First-principles data

r²SCAN+rVV10 predicts that C15H15Br2Cu2N3O3 (P-1, No. 2) has a 2p-projected electron count per C site in the occupied bands of 2.4, a mean energy of the filled carbon 2p states measured from the valence band edge of -6.62 eV, a 2p-projected electron count per O site in the occupied bands of 4.0, a mean energy of the filled oxygen 2p states measured from the valence band edge of -6.23 eV, a 4p-projected electron count per Br site in the occupied bands of 5.6 and a mean energy of the filled bromine 4p states measured from the valence band edge of -2.69 eV.
r2SCAN predicts that Y2RhB6 (Pbam, No. 55) has a 4d-projected electron count per Y site in the occupied bands of 2.0, a centroid of the occupied Y 4d PDOS (EF = 0) of -4.00 eV, a 4d-projected electron count per Rh site in the occupied bands of 7.9, a centroid of the occupied Rh 4d PDOS (EF = 0) of -3.94 eV, a 2p-projected electron count per B site in the occupied bands of 2.5 and a centroid of the occupied B 2p PDOS (EF = 0) of -4.43 eV.